DFT results

Task: estimate the r2SCAN on r2SCAN+rVV10 geometries result for a C atom (in a molecule with no bond to the surface; bonded to 2 H, C and S) of intact adsorbed HexSH on OH-terminated amorphous SiO2 (4.1 OH nm⁻²) (adsorbed at a surface density of 0.69 × 10¹⁴ per cm²) (remark: one small patch, and a learned potential made the glass; the surface is metastable, as it has a lower form).
Answer: Bader atomic charge q(C) in the electronic ground state -0.10 e, atoms-in-molecules (AIM) charge on C with the core vacancy present and its charge counted -1.07 e and extra electrons in the adsorbate's Bader volumes with the core hole relative to the ground state (overestimate of charge transfer) 0.09

Task: estimate the r2SCAN on r2SCAN+rVV10 geometries result for a C atom (in C5H7O2; bonded to O and 2 C; one of 2 alike) of reacted acetylacetone (enol) (split into C5H7O2 (on Al) and H (on O)) on bare α-Al2O3(0001) (coverage 0.73 per nm²) (remark: other products may be lower).
Answer: Bader atomic charge q(C) in the electronic ground state 0.70 e and initial-state ΔBE(C 1s) range across like atoms (max − min) 0.10 eV

Q: What does r2SCAN on r2SCAN+rVV10 geometries give for a C atom (in C2H5; bonded to 3 H and C) of reacted GaEt3 (split into C4H10Ga (on Ru) and C2H5 (on Ru)) on Ru(0001)-(2×2) with 0.25 ML of O in hcp sites (adsorbed at a surface density of 0.99 × 10¹⁴ per cm²) (remark: other products may be lower)?
A: The Bader atomic charge q(C) in the electronic ground state is -0.01 e, the atoms-in-molecules (AIM) charge on C with the core vacancy present and its charge counted is -1.13 e and the extra electrons in the adsorbate's Bader volumes with the core hole relative to the ground state (overestimate of charge transfer) is 0.55.

Q: What does r2SCAN on r2SCAN+rVV10 geometries give for a C atom (in C5H13AlO; bonded to H, O and 2 C) of reacted AlMe2(OiPr) (inserted into a surface Si-Si bond) on hydrogen-passivated Si(100)-2×1 surface with a single H on every dimer atom (adsorbed at a surface density of 0.85 × 10¹⁴ per cm²) (remark: other products may be lower)?
A: The Bader atomic charge q(C) in the electronic ground state is 0.41 e.

Task: estimate the r2SCAN on r2SCAN+rVV10 geometries result for a C atom (bonded to 3 H and Al; C-Al 1.98 Å) of intact adsorbed AlMe2Cl on OH-terminated m-HfO2(-111) (terminal OH: 2.3 nm⁻², bridging OH: 2.3 nm⁻²) (adsorbed at a surface density of 0.76 × 10¹⁴ per cm²).
Answer: Bader atomic charge q(C) in the electronic ground state -0.67 e, atoms-in-molecules (AIM) charge on C with the core vacancy present and its charge counted -1.36 e and extra electrons in the adsorbate's Bader volumes with the core hole relative to the ground state (overestimate of charge transfer) 0.14

Task: estimate the r2SCAN on r2SCAN+rVV10 geometries result for a C atom (bonded to H, C and N; one of 2 alike) of intact adsorbed 1,3-dimethylimidazol-2-ylidene on Mo(110), with half a layer of O in threefold hollows (2×1) (coverage 0.89 per nm²).
Answer: Bader atomic charge q(C) in the electronic ground state 0.47 e, atoms-in-molecules (AIM) charge on C with the core vacancy present and its charge counted -0.84 e and extra electrons in the adsorbate's Bader volumes with the core hole relative to the ground state (overestimate of charge transfer) 0.66

Q: What does r2SCAN on r2SCAN+rVV10 geometries give for a C atom (bonded to 2 F, and to O and Ga of the surface) of intact adsorbed CF2 on bare a-InGaZnO4 surface (adsorbed at a surface density of 0.86 × 10¹⁴ per cm²) (remark: one small patch, and a learned potential made the glass; at best metastable, as a reacted form is lower; a bond of the surface opens)?
A: The Bader atomic charge q(C) in the electronic ground state is 1.49 e, the atoms-in-molecules (AIM) charge on C with the core vacancy present and its charge counted is 0.67 e and the extra electrons in the adsorbate's Bader volumes with the core hole relative to the ground state (overestimate of charge transfer) is 1.04.

Q: What does r2SCAN on r2SCAN+rVV10 geometries give for a C atom (in C4F6; bonded to 2 F and 2 C; one of 2 alike) of reacted octafluorocyclobutane (split into C4F6 (on Ti) and 2 × F (on Ti)) on bare TiN (100) substrate (adsorbed at a surface density of 0.86 × 10¹⁴ per cm²) (remark: other products may be lower)?
A: The Bader atomic charge q(C) in the electronic ground state is 1.23 e, the atoms-in-molecules (AIM) charge on C with the core vacancy present and its charge counted is 0.16 e and the extra electrons in the adsorbate's Bader volumes with the core hole relative to the ground state (overestimate of charge transfer) is 0.80.

Task: estimate the r²SCAN result for the C-O pair (C_i–O_i) in 4H-silicon carbide (4H polytype, charge +2, on the C site with 4 Si at 1.88 to 1.90 Å, atom: C with 2 C at 1.39 to 1.43 Å and 1 Si at 1.75 Å, part of the defect).
Answer: ground-state q_Bader(C) -0.81 e

Q: What does r2SCAN on r2SCAN+rVV10 geometries give for a C atom (in C5O5W; bonded to O and W; one of 3 alike) of reacted W(CO)6 (split into C5O5W (on W) and CO (on W)) on uncovered (110) face of tungsten (adsorbed at a surface density of 0.88 × 10¹⁴ per cm²) (remark: other products may be lower)?
A: The Bader atomic charge q(C) in the electronic ground state is 0.90 e, the atoms-in-molecules (AIM) charge on C with the core vacancy present and its charge counted is 0.27 e, the extra electrons in the adsorbate's Bader volumes with the core hole relative to the ground state (overestimate of charge transfer) is 0.94 and the initial-state ΔBE(C 1s) range across like atoms (max − min) is 0.11 eV.